Ga3S7 (Cc) was studied in r2SCAN+rVV10, where its E_form equals -0.5 eV/atom.